DFT results

| crystal | symmetry | method | result |
|---|---|---|---|
| Au₈In | #139 | r2SCAN | distance between nearest gold atoms 2.91 Å; minimum Au–In interatomic distance 2.91 Å |
| PdCuGa₆ | #12 | r2SCAN | unscreened Drude plasma frequency ħω_p 6.72 eV; smallest eigenvalue of the unscreened plasma frequency tensor 5.83 eV; lowest plasmon frequency 14.28 eV; −ε′/ε″ (633 nm) 0.42; opaque-surface solar absorptance α_sol 27 %; T_lum (film thickness 10 nm) 13 % |
| Sc₆TaO₁₂ | #148 | r2SCAN | minimum Ta–O interatomic distance 1.98 Å; minimum Sc–O interatomic distance 2.05 Å |
| AgNb₂F₁₂ | #2 | r2SCAN+rVV10 | elastic stiffness C24 3.9 GPa; elastic stiffness C25 -1.3 GPa; elastic stiffness C26 4.0 GPa; elastic stiffness C34 0.8 GPa; elastic stiffness C35 -0.5 GPa; elastic stiffness C36 -3.2 GPa |
| Ca₂YNbO₆ | #7 | r2SCAN | non-SOC r2SCAN band gap 4.29 eV |
| AgInS2 | P3m1 | r2SCAN+rVV10 | intensity reflection coefficient at 450 nm 24 %; intensity reflection coefficient at 550 nm 21 %; intensity reflection coefficient at 633 nm 21 %; intensity reflection coefficient at 650 nm 20 % |
| MgZrHg₂ | #123 | r2SCAN | ε_1 at 633 nm 4.4; optical dielectric constant (imaginary part, 633 nm) 20 |
| Mn₂CoZnN | #123 | r2SCAN | saturation magnetic polarisation J_s 1.61 T; DOS spin polarization at E_F -43 % |
| EuPS₃ | #14 | r2SCAN | conduction-band density-of-states effective mass 1.1 m0; effective density of states in the conduction band at 300 K 2.7e+19 per cm³; E(next same-spin CB) − E(lowest CB) 0.08 eV; exchange splitting between the conduction band minima of the two spin channels 0.11 eV; hole density-of-states effective mass 44 m0; effective density of states in the valence band at 300 K 7.3e+21 per cm³ |
| BaPtGa₃ | #63 | r2SCAN | heat of formation -0.72 eV atom⁻¹ |
| Ba3CuSb2O9 | C2/m | r2SCAN+U | mean local plus induced spin moment per Cu atom 1 Bohr magnetons |
| ZrRhIn | P-62m | r2SCAN | minimum Rh–In interatomic distance 2.68 Å; minimum Zr–Rh interatomic distance 2.88 Å |
| SrAg₄Br₈ | #166 | HSE06 | largest sphere-integrated Br moment magnitude 0.33 Bohr magnetons; largest sphere-integrated Ag moment magnitude 0.21 Bohr magnetons |
| NiIr₃Ga₃ | #65 | r2SCAN | worst-axis ρ_0λ 19.5 ×10⁻¹⁶ Ω m²; spin polarization of the current 51 % |
| Gd(SO4)F | Pnma | HSE06 | calculated band-gap energy 7.92 eV |
| LaTe2 | Pma2 | r2SCAN+rVV10 | intraband plasma frequency 1.16 eV; root-mean-square Fermi velocity 4.15 ×10⁵ m/s; figure of merit ρ_0λ 174 ×10⁻¹⁶ Ω m²; minimum plasma energy ħω_p 0.37 eV; maximum plasma frequency 1.60 eV; best-axis ρλ 99.8 ×10⁻¹⁶ Ω m² |